Computed values

[PBE+rVV10L] Bi3SbSe2Te4, two-dimensional crystal, +0.75% in-plane biaxial strain (remark: doubtful): E_vac − E_VBM = 5.72 eV